Calculated properties

[HSE] KZnScF6 (space group Imma): computed direct gap E_g^dir = 6.93 eV, bandgap calculated with spin–orbit coupling (SOC) = 6.89 eV
[r²SCAN+rVV10] Cs2LiCuCl6 (space group I4/mmm): computed direct gap E_g^dir = 0.78 eV
[HSE] Eu2GdSbO6 (space group I4/m): computed direct gap E_g^dir = 2.42 eV
[HSE] Sr3CdF8 (space group I4/mmm): computed direct gap E_g^dir = 7.37 eV, bandgap calculated with spin–orbit coupling (SOC) = 7.29 eV
[HSE] C10H14O3Se (space group P-1): computed direct gap E_g^dir = 4.76 eV, bandgap calculated with spin–orbit coupling (SOC) = 4.70 eV
[r²SCAN+rVV10] Hg3PuTe2F6 (space group C2/m): computed direct gap E_g^dir = 1.46 eV
[HSE] Ba2SmReO6 (space group Fm-3m) (remark: 4f levels left out): computed direct gap E_g^dir = 1.26 eV
[HSE] Ba2CrSe3 (space group Pnma): computed direct gap E_g^dir = 1.31 eV
[GW (G0W0 from r²SCAN)] BaCoF4 (space group Cc): computed direct gap E_g^dir = 5.80 eV, bandgap calculated with spin–orbit coupling (SOC) = 5.79 eV, quasi-particle pole strength at the valence band top = 0.73, quasiparticle renormalization factor Z at the CBM = 0.72
[HSE] Cs2TiI2Cl4 (space group I4/mmm): computed direct gap E_g^dir = 2.39 eV, bandgap calculated with spin–orbit coupling (SOC) = 2.09 eV, computed SOC-corrected minimum direct gap = 2.14 eV
[HSE] C13H13N3O2 (space group P21): computed direct gap E_g^dir = 4.84 eV, bandgap calculated with spin–orbit coupling (SOC) = 4.76 eV
[HSE] Na2Nb2MoS6 (space group R32): computed direct gap E_g^dir = 1.59 eV, bandgap calculated with spin–orbit coupling (SOC) = 1.49 eV